DFT results

| formula | space group | theory | remark | mixing energy relative to RhIn and LaIn in the Pm-3m structure [meV per atom] |
|---|---|---|---|---|
| La<sub>3</sub>RhIn<sub>4</sub> | #229 | RPA@r2SCAN | doubtful: the cell and its end members may not have kept one structure | 338.7 |